Simulation summary

O vacancy near the interface of an amorphous HfO₂ layer on a WS₂ monolayer, 2.2 Å from interface 2 in a-HfO₂, coordinated by 3 Hf by HISS (remark: one site in one model; shallow levels aren't counted; a lower structure may be missing) -> most stable charge state from VBM to CBM of ML WS₂ 2 e